r²SCAN predicts that Bi3 In5 O12 (space group Ia3̄d, No. 230) has an electrons per atom (filled shells, Bi 6s) of 1.8, a band centre from the valence band top (filled shells, Bi 6s) of -8.29 eV, an electrons per atom (filled shells, Bi 6p) of 1.3, a band centre from the valence band top (filled shells, Bi 6p) of -3.39 eV, an electrons per atom (filled shells, In 5s) of 0.6 and a band centre from the valence band top (filled shells, In 5s) of -4.85 eV.
r²SCAN predicts that Fe1 Pd6 Ta1 (space group P4/mmm, No. 123) has an electrons per atom (filled shells, Ta 5d) of 3.6, a band centre from the Fermi level (filled shells, Ta 5d) of -3.70 eV, an electrons per atom (filled shells, Fe 3d) of 6.3, a band centre from the Fermi level (filled shells, Fe 3d) of -4.18 eV, an electrons per atom (filled shells, Pd 4d) of 9.3 and a band centre from the Fermi level (filled shells, Pd 4d) of -3.50 eV.
r2SCAN+rVV10 gives KAgHg2Cl8 (space group P-1) an electrons per atom (filled shells, Cl 3p) of 5.5 and a band centre from the valence band top (filled shells, Cl 3p) of -1.43 eV.
r2SCAN+rVV10 gives Bi3 In3 Sr1 (space group P2₁/m, No. 11) an electrons per atom (filled shells, In 5s) of 1.4, a band centre from the Fermi level (filled shells, In 5s) of -4.72 eV, an electrons per atom (filled shells, In 5p) of 1.8, an electrons per atom (filled shells, Bi 6s) of 1.8, a band centre from the Fermi level (filled shells, Bi 6s) of -10.92 eV and an electrons per atom (filled shells, Bi 6p) of 3.4.
r²SCAN predicts that Be2 Ca1 Ge2 (space group P4/nmm, No. 129) has an electrons per atom (filled shells, Ge 4s) of 1.2, a band centre from the Fermi level (filled shells, Ge 4s) of -8.95 eV, an electrons per atom (filled shells, Ge 4p) of 3.0 and a band centre from the Fermi level (filled shells, Ge 4p) of -3.42 eV.
r²SCAN gives N4 Sm2 U1 (space group Pbam, No. 55) an electrons per atom (filled shells, N 2p) of 3.9 and a band centre from the valence band top (filled shells, N 2p) of -2.11 eV.
r²SCAN predicts that Ni5 Sc1 Sn5 Zr4 (space group R3m, No. 160) has an electrons per atom (filled shells, Sc 3d) of 1.8, a band centre from the Fermi level (filled shells, Sc 3d) of -1.52 eV, an electrons per atom (filled shells, Zr 4d) of 3.1, a band centre from the Fermi level (filled shells, Zr 4d) of -1.86 eV, an electrons per atom (filled shells, Ni 3d) of 8.9 and a band centre from the Fermi level (filled shells, Ni 3d) of -1.80 eV.
r²SCAN predicts that Ga4 Pd1 Pt3 Sr2 (space group P4̄m2, No. 115) has an electrons per atom (filled shells, Ga 4p) of 2.2 and a band centre from the Fermi level (filled shells, Ga 4p) of -3.23 eV.
r²SCAN predicts that Ag2 Ca2 In3 (space group C2/m, No. 12) has an electrons per atom (filled shells, Ag 4d) of 9.8, a band centre from the Fermi level (filled shells, Ag 4d) of -5.34 eV, an electrons per atom (filled shells, In 5s) of 1.3, a band centre from the Fermi level (filled shells, In 5s) of -5.64 eV, an electrons per atom (filled shells, In 5p) of 2.7 and a band centre from the Fermi level (filled shells, In 5p) of -2.54 eV.
r²SCAN predicts that Ge4 Ni11 Y3 (space group P6₃/mmc, No. 194) has an electrons per atom (filled shells, Ge 4p) of 3.1 and a band centre from the Fermi level (filled shells, Ge 4p) of -3.88 eV.
r2SCAN+U predicts that BiCuTeO6 (space group P42nm) has an electrons per atom (filled shells, Te 5s) of 0.7, a band centre from the Fermi level (filled shells, Te 5s) of -10.87 eV, an electrons per atom (filled shells, Te 5p) of 1.3, a band centre from the Fermi level (filled shells, Te 5p) of -6.60 eV, an electrons per atom (filled shells, O 2p) of 5.0 and a band centre from the Fermi level (filled shells, O 2p) of -3.75 eV.
r²SCAN gives LaHfNbO6 (space group P-31c) an electrons per atom (filled shells, La 5d) of 1.0, a band centre from the valence band top (filled shells, La 5d) of -2.46 eV, an electrons per atom (filled shells, La 4f) of 0.2, a band centre from the valence band top (filled shells, La 4f) of -1.39 eV, an electrons per atom (filled shells, Hf 5d) of 1.7 and a band centre from the valence band top (filled shells, Hf 5d) of -2.80 eV.